## Ta₆Nb₅Au [No. 71]
r2SCAN results
real part ε1 of the complex permittivity for 633 nm light: -10
ε2 at 633 nm: 22

## ZrTiTe₄ [No. 10]
r2SCAN+rVV10 results
real part ε1 of the complex permittivity for 633 nm light: 2.0
ε2 at 633 nm: 7.2